formula	space group	case	experiment	functional	remark	result
tetragonal In8NiMg2	No. 123	-	-	HSE12	-	density of states within about 0.4 eV of the Fermi energy 0.330 states/eV per atom
tetragonal Zn2Rh2Y	No. 127	-	-	r2SCAN+D3(BJ)	-	atomic volume 15.7 Å³ per atom
monoclinic In2Ba3As4	No. 12	-	-	DFT-r2SCAN	-	formation energy per atom -1.05 eV/atom
tetragonal ZnK3F6	No. 87	strontium-for-potassium substitution (8-fold site), 1 out of 9	-	DFT-r2SCAN	-	density of states within about 0.4 eV of the Fermi energy 0.510 states/eV per atom
rhombohedral Ni3Pd2Co2	No. 160	-	-	MACE-MPA-0 (machine-learned potential)	-	single-crystal elastic constant C44 68.62 GPa; ν_VRH 0.318; longitudinal wave velocity of the polycrystalline aggregate 5.535 km s⁻¹; transverse wave speed c_T in a polycrystalline solid 2.860 km s⁻¹; θ_D from the mean sound velocity 411.6 K
Au3InSbBi	P21/m	(010) surface, 6.1 Å film	-	AM05	-	WF 4.22 eV
rhombohedral Al4Ir3	No. 166	-	-	DFT-PBEsol	-	density of states within about 0.2 eV of the Fermi energy 0.423 states/eV per atom
wurtzite-derived Zn2PN3	-	arsenic-for-nitrogen substitution (next to 1 P), 1 out of 18	-	DFT-HSE06	-	substitutional energy 3.35 eV
tetragonal CuNiPtMo9	No. 99	niobium-for-molybdenum substitution (next to 8 Mo and 4 Ni), 1 out of 36	-	r2SCAN+SOC	-	density of states within about 0.4 eV of the Fermi energy 0.756 states/eV per atom
tetragonal NbHf4C4	No. 87	molybdenum-for-niobium substitution, 1 out of 4	-	optPBE-vdW	doubtful: it includes the strain energy of another functional's geometry	substitutional energy 0.75 eV
rutile GeO2	P42/mnm	Mg substituting for Ge, 1 in 8	-	DFT-r2SCAN	doubtful	substitutional energy 2.02 eV
trigonal Cu4NaS4(11-20)	No. 164	thickness t = 7.5 Å	-	DFT-PBEsol	-	density of states within about 0.2 eV of the Fermi energy 0.344 states/eV per atom
orthorhombic cadmium telluride(110)	No. 62	thickness t = 7.9 Å	CdTe (F-43m): ionisation energy 5.78 eV ((110) face, photothreshold)	sX-LDA	-	ionization energy 5.71 eV
tetragonal NbTlNa2O4(100)	No. 121	thickness t = 5.9 Å	-	DFT-HSE06	-	computed minimum direct band gap 3.981 eV
Ba3SeO6	R-3	neutral Ba vacancy (9-fold site), 30-atom cell, from the pure elements	-	AM05	doubtful: it includes the strain energy of another functional's geometry	formation energy E_f 7.67 eV
tetragonal Cu2MoTi3	No. 123	-	-	PET-OMAD-S (machine-learned potential)	-	atomic volume 14.5 Å³ per atom